[transition-state theory on rev-vdW-DF2//r2SCAN+rVV10] bare ruthenium(0001), reaction Hf(NEtMe)4 → Hf(NEtMe)3* + NEtMe* (Hf(NEtMe)4 = tetrakis(ethylmethylamido)hafnium) at a full inhibitor layer of butanal (bound by butanal → C4H7O* + ½ H2; 3.8 per nm²), less one molecule per cell,, 1.57 nm² surface unit cell, gas-phase pressure of 10 Pa (remark: not checked against measurements; with estimated vibrations): log10 of the surface reaction rate constant relative to the adsorbed state, k in s⁻¹, T = 250 °C = -4.4
[ωB97X-D3(BJ)] gaseous Mo(CO)4(OH2)⁻, doublet, anion of: aquatetracarbonylmolybdenum: zero-point vibrational energy (ZPVE) = 1.537 eV
[PBEsol on r2SCAN+rVV10 geometries] a free-standing (111) film of 3 cation layers cut from rhombohedral (R3) HfO2, indexed on a 5.1 × 5.1 × 5.1 Å cell, bare, faces named by its polarization as cut (remark: not checked against measurements; the film left that phase as it relaxed, and what it became depends on the search): surface excess energy per unit area relative to the parent crystal, averaged over both sides = 1.055 J m-2, ΔE vs. bulk monoclinic (P21/c) = 675.7 meV per cation, vacuum level of the positively polarized surface relative to the negatively polarized surface = 0.00 eV
[optB88-vdW//r2SCAN+rVV10] bare molybdenum(110), reaction Mo(C6H6)2 → C12H11Mo* + H* (by C-H scission) at a full inhibitor layer of acetylacetone (enol) (bound by Hacac → C5H7O2* + ½ H2; 3.3 per nm²), less one molecule per cell,, surface cell area 1.54 nm² (remark: not checked against measurements; a spectator ligand has slipped on or left its metal; a structure isn't fully relaxed; from a constrained structure, not a true saddle): transition-state energy referenced to the reactants at infinite separation = 1.59 eV, reaction barrier from the adsorbed state = 2.52 eV, shift of the transition-state energy by the inhibitor, inhibited less uninhibited surface, each at its best site = 4.22 eV
[r2SCAN + transition-state theory with a kT/h prefactor] a Si dangling bond (backed by three Si) near the interface of SiO2 on Si0.75Ge0.25(001) strained to Si, 0.8 Å into the Si0.75Ge0.25 from interface 2, total charge -1, reaction: Si-H + H in a bond of the channel → bare Si + H2 (remark: one path at one site in one model; the bonds that change differ from those named; the products have a lower arrangement; the same calculation in HSE06 missed its lab check): log10 of the ZPE-corrected reverse rate constant in s⁻¹ at 125 °C = 8.7, log10 of the ZPE-corrected reverse rate constant in s⁻¹ at 400 °C = 10.6
[HSE06] interstitial O in amorphous Ga-Zn oxide (Ga:Zn = 5:1), at a site where it rests at charge 0 as a peroxide ion, with O bonded to Ga at 1.87 Å, and O bonded to Ga at 1.87 Å, Ga at 2.11 Å (remark: a learned potential made the glass; not checked against measurements, and a related check on crystals missed; a single hole may be bound too weakly; one site in one model; includes a lasting rearrangement of the glass): effective U of the defect = -0.75 eV
[PBE0-D3(BJ)//ωB97X-D3(BJ)] cleavage of the SiClBr₂–Cl bond in gas-phase SiCl₂Br₂ (remark: not checked against measurements): bond dissociation energy D_0 = 4.43 eV
[HSE06] interstitial O in a stack with an a-ZrO₂ dielectric, TiN(001) top and bottom electrodes and 5.2 extra O per nm², 1.7 Å from the terminating plane of the electrode at interface 2, density per area 8.6×10¹³ cm⁻² (remark: one site in one model; includes a wider rearrangement of the stack; only its sign was checked against measurements): electron Schottky barrier shift (positive if the effective work function rises) = 0.17 eV
[r2SCAN] tetragonal tin monoxide, complex of a H interstitial and Y incorporated on the Sn sublattice (Hᵢ–Y_{Sn}), charge 0, C4v symmetry, local vibrational mode: the 2nd highest of 2, a bend or wag of H across its bond to Y, 2-fold degenerate: fraction of the mode's kinetic energy localized on the defect's H atom = 0.72
[PBEsol ΔSCF on r2SCAN+rVV10 geometries] clean Si(100)-p(2×2) with buckled dimers, Cl atom (bonded to Ta; Cl-Ta 2.30 Å) of intact adsorbed TaCl5, coverage = 0.85/nm2 (remark: not checked against measurements; partly dissociated, with a bond stretched by over 18%; at best metastable, as a reacted form is lower; less sure, as electrons probably drifted into a level that the hole pulls down; a charge-transfer final state, so the main line may lie higher): Cl 2p3/2 XPS peak shift on the binding-energy scale (zero at Cl bonded to Ta in gas-phase TaCl₅, with its heavy neighbor 2.27 Å away) = -2.11 eV
[RPBE ΔSCF on r2SCAN+rVV10 geometries] bare Ir(111), C atom (in C5H5; bonded to H and 2 C, and to Ir of the surface; C-C 1.49 Å, C-surface Ir 2.11 Å) of the adsorbed product of the step RuCp2 → Ru(C5H5)* + C5H5*, coverage 0.98 per nm² (remark: its lab check passed, but had no case like this; the product may have lower forms): C 1s BE (vs. EF, one-point calibration to experiment) = 283.98 eV
[ωB97M-V without VV10//ωB97X-D3(BJ)] gaseous SiH(NCO), name: hydrido(isocyanato)silicon (remark: not checked against measurements): average static electronic dipole polarizability = 8.17 Å3
[r2SCAN+rVV10] free-standing (101) slab of polar orthorhombic (Pca21) ZrO₂ with 8 cation layers, polar axis ∥ c, surface O-to-F exchange (2 F per O) at a coverage of 3 exchanged O per 37 Å² on each face (remark: not checked against measurements; it may have no barrier to the lower form; only metastable): mean bond length of F bound to 1 cation (at the polarization's negative face) = 1.88 Å, mean Bader charge of F bound to 1 cation (at the polarization's negative face) = -0.66 e, average bond length d_avg of F coordinated to 2 metal atoms at the surface with negative polarization charge = 2.15 Å, average Bader charge of 2-fold cation-coordinated fluorine at the negatively polarized surface = -0.77 e, average bond length d_avg of F coordinated to 3 metal atoms at the surface with negative polarization charge = 2.32 Å, average Bader charge of 3-fold cation-coordinated fluorine at the negatively polarized surface = -0.78 e
[r2SCAN + T-matrix and Boltzmann transport] zinc-blende indium phosphide, Hf incorporated on the In sublattice (HfIn), N_defect = 1e20 cm^-3, charge state +1, free-carrier scattering omitted (remark: this method missed its lab check on dopants that give free carriers; the defect's scattering is probably a little low): relative lowering of the 300 K lattice thermal conductivity = 51 %, 300 K thermal resistivity rise due to defects = 16 m K/kW
[PBEsol] W at the fcc Rh Σ9 (114)[11̄0] symmetric tilt GB, 1 solute atom per 1.23 nm² (remark: the same calculation in r2SCAN missed its lab check): lowest segregation energy, referenced to a substitutional site in bulk Rh (negative values favour segregation) = -0.19 eV
[r2SCAN+rVV10] LaF3(0001), reaction La(CO)* + CO(g) → La(CO)2* at a top La atom (originally bonded to 9 F), 1.33 nm² cell (remark: not checked against measurements; a state may be metastable): reaction energy of ligand uptake = 2.35 eV